Calculated properties

We ran r²SCAN+rVV10 on AlN (wurtzite), In content 12.5% and Gd content 12.5% of cation sites (no applied stress, one SQS realization with cell contents Al$_{36}$In$_{6}$Gd$_{6}$N$_{48}$) (remark: this method missed its lab check) and found that its electromechanical coupling kt² is 7.7 %.
We ran rev-vdW-DF2 on CH$_{3}$F* → CH$_{3}$* + F* on Rh(211) (remark: this method missed its lab check) and found that its activation barrier from the adsorbed reactant is 0.96 eV and its energy of the transition state relative to the gas-phase reactant is 0.61 eV.
When the reaction Ni(acac)2* → Ni vacancy + Ni(acac)2(g) at a top Ni atom (originally bonded to 5 Cl) on NiCl$_{2}$ (10$\bar{1}$4) (periodic surface cell, 1.44 nm² in area) is calculated with r²SCAN+rVV10 (remark: not checked against measurements; another spin state is close in energy), the desorption energy of the etch product is 2.35 eV.
We ran r²SCAN+rVV10 on a Si atom (bonded to 4 Cl) of intact adsorbed SiCl4 on 0.25 ML O(hcp)/Ru(0001)-(2×2) (at a coverage of 0.99/nm²) (remark: at best metastable, as a reacted form is lower) and found that its shortest bond length Si-Cl is 2.01 Å, its longest bond length Si-Cl is 2.07 Å and its height above the adsorbate-free surface's top heavy atom is 2.8 Å.
We ran DFT-r2SCAN on Mn in an interstitial position in zinc-blende SiGe (ordered alloy, total magnetic moment 4 μB for q = +1 and 3 μB for q = 0) (remark: the spin is unsure; the carrier changes its orbital on the way; such barriers missed their lab check, and real ones can be far lower) and found that its Marcus capture barrier (electron capture at charge +1) is 0.11 eV and its Marcus capture barrier (hole capture at charge 0) is 0.51 eV.
When a substitutional Al impurity at the W site in 2H-WS$_{2}$ (P6$_{3}$/mmc) is calculated with G0W0@r²SCAN + r²SCAN+rVV10 relaxation energies (remark: a lower state may be missing; the carriers may be the host's own; not converged with the cell's size; not checked against measurements), the transition level above valence band (-1/-2) is 0.93 eV.
When a surface O atom (bonded to Si, and to Hf of the adsorbate; 0.3 Å below the adsorbate-free surface's top heavy atom) beside the adsorbed product of the step O-Hf(C5H5)2Cl* + H2O → O-Hf(C5H5)2(OH)* + HCl (earlier: HfCp2Cl2 binds at O-H and loses Cl as HCl) on α-cristobalite SiO2(101) with 4.9 single silanols per nm² (coverage 0.61 per nm²) is calculated with r²SCAN+rVV10 (remark: the product may have lower forms), the bond length O-Si is 1.59 Å and the bond length O-Hf (to the adsorbate) is 1.97 Å.
When an In atom (with a share of the trapped electrons; neighbours O at 2.08, 2.12, 2.19, 2.20 and 2.34 Å; nearest metal Ga at 3.07 Å; 2.19 Å from the defect) at an O vacancy holding one H (charge -1; as H on metal; the missing O was bonded to 3 In; nearest metals In at 1.5 Å, In at 2.2 Å, Ga at 2.5 Å, In at 2.7 Å and In at 3.5 Å) in amorphous oxide with a metal composition of In:Ga:Zn = 3:1:2 is calculated with HSE06 ΔSCF on r²SCAN geometries (remark: not checked against measurements; a learned potential made the glass; it may ionize in a larger cell; metals trap two of the electrons, and in HSE06 such forms are almost never as stable as charge +1; includes a lasting rearrangement of the glass; without the cell's charged background, about 0.2 eV higher per unit of positive charge), the core-level In 3d binding-energy shift (relative to its element's mean in the defect-free film) is -0.23 eV.
We ran optB88-vdW//rev-vdW-DF2 on CH$_{3}$NH* → CH$_{3}$N* + H* on Ni(111) (remark: the same calculation in rev-vdW-DF2 missed its lab check) and found that its activation barrier from the adsorbed reactant is 0.69 eV.
When the reaction Ni(iPr-dad)2* → Ni(iPr-dad)* + iPr-dad* on Ni-terminated δ-Ni2Si(100) (axes b < a < c) (iPr-dad: 1,4-diisopropyl-1,4-diazabutadiene) is calculated with rev-vdW-DF2 (remark: this method puts whole depositions too far uphill), the reaction energy (each species adsorbed separately) is -2.40 eV.
When gaseous B(AsH3) (name: (arsine)boron) is calculated with B2GP-PLYP-D3(BJ)//ωB97X-D3(BJ) (remark: not checked against measurements), the vertical ionization energy is 6.88 eV, the adiabatic ionization energy is 6.75 eV, the vertical electron affinity is 0.36 eV, the adiabatic electron affinity (the anion is in loosely held pieces) is 0.84 eV and the anion vertical detachment energy (the anion is in loosely held pieces) is 0.93 eV.
When a freestanding ZrO$_{2}$ membrane with (111) faces and 4 cation layers, derived from the polar oIII polymorph (Pca2_1) (bulk P ∥ c, clean slab) is calculated with one-shot HSE06 on r²SCAN+rVV10 orbitals and geometries (remark: this method missed its lab check; the k-mesh can miss a band edge), the ionisation energy (from the bulk band edge, polarization's positive face) is 7.64 eV and the ionisation energy (from the bulk band edge, polarization's negative face) is 8.71 eV.
When the gas-phase reaction SnH2Me2 → SnHMe2 + H is calculated with a collision-limit estimate on ωB97M(2)//PBE0-D3(BJ) (remark: not checked against measurements), the log10 of an upper bound on the high-pressure rate constant in s⁻¹ (200 °C) is -18.5, the log10 of an upper bound on the high-pressure rate constant in s⁻¹ (300 °C) is -12.3 and the log10 of an upper bound on the high-pressure rate constant in s⁻¹ (400 °C) is -7.9.
We ran r²SCAN+rVV10 on one H2O molecule in vitreous Sc$_{2}$O$_{3}$ (static geometry at the minimum-energy site of one simulation cell, centre 1.94 Å from the closest atom of the guest-free glass, closest contact H···O = 1.34 Å) (remark: a learned potential made the glass; for the intact gas, which may also react with the glass) and found that its Bader charge of the molecule is -0.06 e, its longest bond length in the molecule is 1.071 Å, its largest displacement of an atom of the glass is 0.47 Å and its strain energy of the glass is 0.78 eV.
We ran DFT-HSE06 on a vacancy of O in alpha-Al2O3 (R-3c) (net spin 1 μB at charge -1 and 0 μB at charge -2) (remark: one charge is never the lowest (negative U); such values missed their lab check) and found that its emission width at 0 K (hole capture at charge -2) is 0.71 eV.
We ran HSE06-D3(BJ)//r²SCAN+rVV10 on the etch step Cl2(g) → Cl (held as an anion, near the surface but with no covalent bond to it) + Cl (on 1 Se) (Cl2 breaking its Cl-Cl bond) on monolayer MoSe2 (periodic surface cell, 1.51 nm² in area) (remark: not checked against measurements) and found that its activation barrier (from the adsorbed state) is 1.22 eV, its transition-state energy (relative to the separated reactants) is 0.89 eV and its reverse barrier is 0.32 eV.
We ran ωB97X-D3(BJ) on gaseous Fe(OAc)2 (name: bis(acetato)iron) and found that its zero-point energy is 2.798 eV.
When TlCu2S2 (I4/mmm) (r2SCAN structure) is calculated with LAK, the mean Fermi velocity is 3.38 ×10⁵ m/s.
We ran RPBE//rev-vdW-DF2 on the (110) surface of ScSi (Cmcm) (outer planes as cut: Si/Sc/Sc/Si at depths of 0.0/1.0/2.1/3.1 Å, axes: 4.0 × 9.9 × 3.7 Å) (remark: not checked against measurements) and found that its work function is 4.65 eV.
We ran ωB97M-V//ωB97X-D3(BJ) on the unimolecular decomposition MoO$_{3}$⁻ → O⁻ + MoO$_{2}$ in vacuum (remark: not checked against measurements; unsure, as CCSD(T) disagrees) and found that its dissociation energy at 0 K is 7.48 eV.
We ran HSE06 on r²SCAN geometries on an O atom (bonded to 3 In and 1 Zn; 3.12 Å from the defect) at an O vacancy holding two H (charge +2; as one H on metal and a hydroxyl; the missing O was bonded to 4 In and 1 Zn; nearest metals Zn at 2.0 Å, In at 2.3 Å, In at 2.6 Å, In at 2.7 Å and In at 2.8 Å) in amorphous In-Zn oxide (In:Zn = 5:1) (remark: such values missed their lab check; a learned potential made the glass) and found that its quadrupole coupling C_Q of ¹⁷O is 1.99 MHz.
We ran ωB97M-V//ωB97X-D3(BJ) on the gas-phase dissociative electron attachment e⁻ + HfPhCl3 → HfPhCl2⁻ + Cl (remark: not checked against measurements) and found that its thermochemical threshold energy at 0 K is 4.31 eV.
When Al on Ge's site in α-quartz GeO2 (P3121) (in the growth that favours it most, with chemical potentials relative to the elements of -6.76 eV for Al and -3.08 eV for Ge) is calculated with r²SCAN with HSE06 band edges (remark: not checked against measurements), the formation energy with Fermi level at valence band top (charge +2) is 0.96 eV, the formation energy with Fermi level at valence band top (charge -1) is 4.43 eV and the formation energy with Fermi level in mid gap is 1.69 eV.
We ran DFT-HSE06 on a substitutional C impurity at the O site in zincite (ZnO) (charge +1, spin 3/2, about C3v symmetry, nucleus: Zn with 4 O at 1.96 to 1.99 Å, 3.81 Å from the atom with the most spin, mean of 6 alike) (remark: this charge is never the stable one; the isotropic part lacks core polarization) and found that its principal ⁶⁷Zn hyperfine value (smallest in size) is -0.65 MHz, its principal ⁶⁷Zn hyperfine value (middle in size) is -0.83 MHz and its principal ⁶⁷Zn hyperfine value (largest in size) is -0.85 MHz.
When the reaction CH3NH* → CH2NH* + H* on Al/Sc-terminated Al3Sc(111) is calculated with rev-vdW-DF2 (remark: this method missed its lab check), the activation barrier from the adsorbed reactant is 0.92 eV.
We ran RPBE//r²SCAN+rVV10 on bare Cu(111) following oxygen adsorption, 18.2 × 10¹⁴ cm⁻² O added (periodic surface cell, 0.66 nm² in area) (remark: a rebuilt layer, which a real surface needn't reach; r2SCAN+rVV10 missed its lab check on level shifts; r2SCAN+rVV10's magnetism here may be an artefact) and found that its work function is 4.81 eV and its change in work function from the unmodified surface is 0.15 eV.
When gaseous AsF5 (name: arsenic pentafluoride) is calculated with B2GP-PLYP-D3(BJ)//ωB97X-D3(BJ) (remark: the double hybrid and the other functionals disagree; an electronic state is unsure), the vertical ionization energy is 15.95 eV.
When an O atom (neighbours Zn at 1.96 Å (which has 4 O), Zn at 2.13 Å (4 O), In at 2.17 Å (5 O), In at 2.30 Å (4 O); 2.91 Å from the defect) at an O vacancy holding one H (charge 0; as H on metal; the missing O was bonded to 2 In and 2 Zn; nearest metals In at 1.8 Å, In at 2.0 Å, In at 2.5 Å, Zn at 2.5 Å and Zn at 2.8 Å) in amorphous In-Ga-Zn oxide (In:Ga:Zn = 5:1:6) is calculated with LAK on r²SCAN geometries (remark: a learned potential made the glass; it may ionize in a larger cell; this form is never the stable one in HSE06), the net s spin on the atom (in its PAW sphere) is 0.007 electrons and the net p spin on the atom (in its PAW sphere) is 0.051 electrons.
When a pair made of a substitutional C impurity at the O site and a substitutional Si impurity at the Hf site in monoclinic HfO$_{2}$ (charge +4, at a 3-fold site of O, C1 symmetry, local vibrational mode: the 2nd highest of 3, mainly a stretch of O-C) is calculated with PBEsol at r²SCAN's lattice (remark: its lab check passed, but had no case like this), the harmonic wavenumber is 1340 cm-1.
We ran RPBE on rescaled r²SCAN geometries on a freestanding [0001]-oriented nanowire, 0.79 nm in diameter, of Pd$_{2}$Si (P$\bar{6}$2m) (12 atoms per unit cell, composition Pd$_{8}$Si$_{4}$, T = 300 K, transport along the wire axis) (remark: not checked against measurements; very sensitive to the Fermi level) and found that its ballistic conductance (Fermi level shifted by -0.2 eV) is 2.45 G₀, its ballistic conductance (Fermi level shifted by -0.1 eV) is 2.83 G₀, its ballistic conductance (Fermi level shifted by +0.1 eV) is 1.24 G₀ and its ballistic conductance (Fermi level shifted by +0.2 eV) is 1.01 G₀.
When the reaction Pt(MeCp)(CH3)3* → Pt(MeCp)(CH2)(CH3)2* + H* on Si-terminated PtSi(011) (axes b < a < c) is calculated with r²SCAN+rVV10//rev-vdW-DF2 (remark: this method puts whole depositions too far uphill), the reaction energy (each species adsorbed separately) is -2.28 eV.
We ran DFT-HSE06 on Pca2₁ Hf$_{0.5}$Zr$_{0.5}$O$_{2}$ with In on 12.5% and Ta on 12.5% of the cation sites (at zero stress, single quasirandom Hf$_{12}$Zr$_{12}$In$_{4}$Ta$_{4}$O$_{64}$ supercell without domain walls, tensor axes: 1 long axis, 3 along P (P = 0 in fluorite)) (remark: not checked against measurements) and found that its piezoelectric constant e33 is -1.72 C/m², its piezoelectric constant e31 is -3.07 C/m², its piezoelectric constant e32 is -1.79 C/m², its piezoelectric constant e15 is -0.50 C/m² and its piezoelectric constant e24 is 0.48 C/m².